Within PBEsol at r2SCAN's lattice, a vacant oxygen site next to hydrogen at an interstitial site in bixbyite In2O3 [Ia-3] (charge +1, C1 symmetry) (remark: the H fills the vacancy) is found to have a bond length H-In (the shortest at the defect) of 2.056 Å.